Computed values

Within r2SCAN, an ordered alloy with boron at a site fraction x = 1/4 on the aluminum sublattice of AlN (aluminum nitride) (P6₃mc) (wurtzite structure, neutral Al3BN4 cell of symmetry Cm, B fills whole (0001) planes, in tension along [0001], other stresses relaxed) (remark: the cell distorts with no load, and only one orientation of that was followed; B has broken a bond, so the cell is no longer wurtzite; on a k-mesh that may miss the band edges) is found to have a calculated band gap (from the highest filled to the lowest empty level, so zero if the guest adds carriers, at 0% tensile strain) of 3.56 eV, a calculated band gap (from the highest filled to the lowest empty level, so zero if the guest adds carriers, at 1% tensile strain) of 3.47 eV, a calculated band gap (from the highest filled to the lowest empty level, so zero if the guest adds carriers, at 2.5% tensile strain) of 3.34 eV, a calculated band gap (from the highest filled to the lowest empty level, so zero if the guest adds carriers, at 5% tensile strain) of 3.16 eV, a calculated band gap (from the highest filled to the lowest empty level, so zero if the guest adds carriers, at 7.5% tensile strain) of 3.00 eV and a calculated band gap (from the highest filled to the lowest empty level, so zero if the guest adds carriers, at 10% tensile strain) of 2.81 eV.
the reaction Si₂H₆* → 2 SiH₃* on Ni/Si-terminated NiSi(111) precovered with 8.6 CO per nm² (1.16 nm² cell) was studied in optB88-vdW//rev-vdW-DF2 (remark: the same calculation in rev-vdW-DF2 missed its lab check on clean surfaces' barriers; the saddle has no imaginary mode on a rigid slab; the surface itself rearranges; the layer rearranges into a higher form than its reference, and a lower one may exist; DFT didn't follow the whole path), where its energy of the transition state relative to the gas-phase reactant equals 1.68 eV.
Within B3LYP-D4/C-PCM, Si–O bond cleavage in SiF₃-OSi(OH)₃ (a cluster model of SiO₂) by F⁻ in aqueous solution (4 further explicit waters, etchant at 1 mol/L, associative path) (remark: this method missed its lab check) is found to have a Gibbs energy rise at 25 °C (between the two points that set ωB97M-V's barrier) of 42.1 kJ/mol.
A Si atom (bonded to 3 O at 1.64 to 1.65 Å and 1 N at 1.67 Å; bonded to the added N; 3.6 Å into the amorphous SiO2 from the electrode's outer plane) at N on O's site (2.1 Å into the amorphous SiO2 from the electrode's outer plane) in a stack of amorphous HfO2 and amorphous SiO2 between TiN(001) electrodes with 1.7 more O per nm² was studied in LAK ΔSCF on r2SCAN geometries (remark: atoms' shifts narrowly missed their lab check; one small model of the interface; the stack has a lower, rebuilt form; the frozen core made Si's shifts 12% too large in test molecules), where its core-level Si 2p binding-energy shift (relative to the same atom without the defect) equals -0.95 eV.
Within r2SCAN, the point defect Rh_Ti in hexagonal close-packed titanium (remark: the same calculation in PBEsol missed its lab check) is found to have a relaxation volume of -6.0 Å³, a slope of the formation energy with tensile biaxial strain in the (001) plane of 36 meV/% and a slope of the formation energy with tensile strain under uniaxial stress along [100] of 11 meV/%.
Within PBEsol, the ledge along [011] on the (100)-oriented surface of Co (cobalt) (Fm3̄m) (unreconstructed, one layer high, from the vicinal (5 -1 1) surface with terraces 6.1 Å wide, for the Co atom with 8 neighbours within 2.94 Å) is found to have an outward displacement from the bulk site (normal to the vicinal surface) of -0.05 Å, a mean change in its bond lengths from the bulk of -1.2 %, a centre of its occupied d states (relative to the Fermi level) of -2.10 eV and an atomic magnetic moment of 1.82 μB.
the Al(C₂H₅)Cl₂* → Al(C₂H₅)Cl* + Cl* step on the (101) face of Al/Cu-terminated θ-CuAl₂ was studied in rev-vdW-DF2 (remark: this method puts whole depositions too far uphill), where its reaction energy (each species adsorbed separately) equals 0.06 eV.
The etch step (*Ge)(*Si)(*SiF)GeF + HF(g) → (*Si)(*SiF)GeF2 + *GeH (HF breaking the Ge-Ge back bond) on Si₀.₅Ge₀.₅(100)-(2×1):F (one F per dimer atom) (at the Ge that starts bonded to F at 1.75, Si at 2.40, Si at 2.47 and Ge at 2.43 Å, whose 2.43 Å bond breaks, 1.22 nm² cell) was studied in transition-state theory on rev-vdW-DF2//r2SCAN+rVV10 (remark: r2SCAN+rVV10 missed its lab check on barriers; one random arrangement of the alloy), where its log10 of the rate of crossing the barrier in s⁻¹ (from the gas at 1 Torr, per free site, 25 °C) equals -15.8, its log10 of the rate of crossing the barrier in s⁻¹ (from the gas at 1 Torr, per free site, 250 °C) equals -7.8, its log10 of the rate of crossing the barrier in s⁻¹ (from the gas at 1 Torr, per free site, 600 °C) equals -3.4, its log10 of the rate constant of crossing the barrier in s⁻¹ (from the adsorbed state, 25 °C) equals -13.5, its log10 of the rate constant of crossing the barrier in s⁻¹ (from the adsorbed state, 250 °C) equals -2.4 and its log10 of the rate constant of crossing the barrier in s⁻¹ (from the adsorbed state, 600 °C) equals 3.6.
Within ωB97X-D3(BJ), the oxidative addition (OA) saddle point of the gas-phase reaction Pt(CH₃)₂(CO)₂ + Si₂H₆ → Pt(SiH₃)₂(CH₃)₂(CO)₂ (singlet path) is found to have a Si-Si distance (breaking bond) of 2.44 Å, a Si-Si Mayer bond order (breaking bond) of 0.88, a Pt-Si distance (shorter forming bond) of 2.71 Å, a Pt-Si Mayer bond order (shorter forming bond) of 0.24, a Pt-Si distance (longer forming bond) of 2.73 Å and a Pt-Si Mayer bond order (longer forming bond) of 0.20.
The Ga_Al–La_Al pair in corundum (aluminium oxide) (charge +2, spin 1, about C1 symmetry, nucleus: O with 3 Al at 1.87 to 1.99 Å, with the most spin) was studied in HSE06, where its isotropic ¹⁷O hyperfine coupling a equals -25.6 MHz, its axial ¹⁷O hyperfine coupling b (A∥ = a + 2b) equals -50.1 MHz, its quadrupole coupling eQVzz/h of ¹⁷O equals -10.1 MHz, its field-gradient asymmetry η equals 0.28, its net spin on the atom (in its Voronoi cell) equals 0.616 electrons and its net s spin on the atom (in its PAW sphere) equals 0.011 electrons.
Within r2SCAN, an O atom (bonded to 2 Ga and 1 Zn; 2.83 Å from the defect) at interstitial H (charge +1; as a hydroxyl; nearest metals Zn at 2.5 Å, In at 2.5 Å, Ga at 2.7 Å, In at 2.7 Å and In at 2.9 Å) in amorphous 2:1:1 indium-gallium-zinc oxide (remark: not checked against measurements; a learned potential made the glass; includes a lasting rearrangement of the glass; without the cell's charged background, about 0.2 eV higher per unit of positive charge; with the core hole its sign may differ) is found to have an initial-state O 1s binding-energy shift (relative to its element's mean in the defect-free film) of -0.33 eV and an initial-state O 1s binding-energy shift (relative to the same atom without the defect) of -0.07 eV.
A kink in the step along [001] on the (110) surface of Ta (Im-3m) (unreconstructed, from the vicinal (10 5 -1) surface with kinks 8.2 Å apart and terraces 7.0 Å wide) was studied in LDA on rescaled PBEsol geometries (remark: the same calculation in r2SCAN+rVV10 missed its lab check), where its kink formation energy equals 267 meV, its mean distance between thermal kinks (estimated at 25 °C for independent kinks) equals 5400 nm, its mean distance between thermal kinks (estimated at 200 °C for independent kinks) equals 120 nm and its mean distance between thermal kinks (estimated at 400 °C for independent kinks) equals 17 nm.